DFT results

With GGA-PBEsol, we obtain for KErO2 in R-3m (+1.6% uniaxial strain along [0001], other dimensions held) (remark: doubtful: the cells may be in different spin or electronic states, so their differences needn't come from the stated change) a computed energy band gap of 0.44 eV.
Calculations on Ti2NbCo3 in Amm2 with BEEF-vdW yield a computed energy band gap of 0.00 eV.